Simulation summary

rev-vdW-DF2 gives the reaction Ru(dmbd)(CO)3* → Ru(CO)3* + dmbd* on Ru(10-15) (dmbd: 2,3-dimethylbutadiene) (remark: this method missed its lab check; the path may rise further; it probably has a faster way to split; only an estimate, as no saddle converged) an E_TS − E_IS, with the adsorbed reactant as initial state of 0.89 eV and a transition-state energy referenced to the vapour-phase reactant of -3.22 eV.
r²SCAN+rVV10//rev-vdW-DF2 gives cleavage of fluorine from surface-bound SiCl2F2, with SiCl2F and F both staying adsorbed, on Mo3Si(110) terminated by silicon (remark: the same calculation in rev-vdW-DF2 missed its lab check; DFT didn't follow the whole path) an E_TS − E_IS, with the adsorbed reactant as initial state of 0.34 eV and a transition-state energy referenced to the vapour-phase reactant of -0.05 eV.
r²SCAN+rVV10//rev-vdW-DF2 gives the reaction star-C4* → CCC* + C* on Al/Co-terminated CoAl(110) (star-C4: three bare carbon atoms around a fourth) (remark: the same calculation in rev-vdW-DF2 missed its lab check; the energy of spin polarization is rev-vdW-DF2's; the program warned about an electronic state; the slab's lower magnetic state isn't used) an E_TS − E_IS, with the adsorbed reactant as initial state of 0.59 eV.
optB88-vdW//rev-vdW-DF2 predicts that the reaction NiCp(NO)* → Ni(Cp)* + NO* on Si-terminated NiSi2(111) (remark: the same calculation in rev-vdW-DF2 missed its lab check) has an E_TS − E_IS, with the adsorbed reactant as initial state of 0.55 eV and a transition-state energy referenced to the vapour-phase reactant of -1.16 eV.